DFT results

- PdVO4 in I41md: r2SCAN+U and HSE06 total (electronic + ionic) dielectric constant 30.9
- plutonium oxyfluoride in P4/nmm: r2SCAN and HSE06 total (electronic + ionic) dielectric constant 12.7
- Dy3CuSiS7 in P63: r2SCAN meta-GGA total (electronic + ionic) dielectric constant 15.2
- BaMgSbF in P4/nmm: r2SCAN and r2SCAN+rVV10 total (electronic + ionic) dielectric constant 13.6
- CsCeS2 in R-3m: r2SCAN+rVV10 and HSE06 total (electronic + ionic) dielectric constant 11.2
- Bi4Sb2S9 in C2/c: r2SCAN and r2SCAN+rVV10 total (electronic + ionic) dielectric constant 33.6
- MgInAlSe4 in I-4: r2SCAN and r2SCAN+rVV10 total (electronic + ionic) dielectric constant 8.2
- BiSbS3 in Pnma: r2SCAN and r2SCAN+rVV10 total (electronic + ionic) dielectric constant 77.6
- cesium hexafluoroantimonate in R-3: r2SCAN meta-GGA total (electronic + ionic) dielectric constant 4.7
- Sr6ScGa(BO3)6 in R-3: r2SCAN meta-GGA total (electronic + ionic) dielectric constant 10.3
- Rb2NaCoF6 in Immm: r2SCAN+U and HSE06 total (electronic + ionic) dielectric constant 6.2
- tetragonal silicon disulfide in I-42d: r2SCAN meta-GGA total (electronic + ionic) dielectric constant 7.1
- Na2ZrSe3 in C2/m: r2SCAN meta-GGA total (electronic + ionic) dielectric constant 19.7
- olivine LiMgAsO4: r2SCAN meta-GGA total (electronic + ionic) dielectric constant 7.7
- YBi3O6 in R-3: r2SCAN meta-GGA total (electronic + ionic) dielectric constant 35.8
- black dioptase (copper metasilicate): PBEsol+U total (electronic + ionic) dielectric constant 4.4